cleavage of the Y-O bond in Y(OH)2(H2O)-OSi(OH)3 (a model cluster for Y silicate) by aqueous H3PO4, 1 M etchant, 3 extra explicit solvent waters, competing path to the lowest found, bond from metal to incoming group forms first by ωB97M-V/C-PCM//B3LYP-D4 (remark: this method missed its lab check; the metal has fewer neighbors than in many solids, so may react far more easily than its film; the metal may hold too few waters; ωB97M-V's barriers on metals are below measured ones; forms with a further bridge, which can be much lower, were left out) → ΔG‡ at 25 °C (maximum rise in G from the reactants or any prior minimum) 51.9 kJ/mol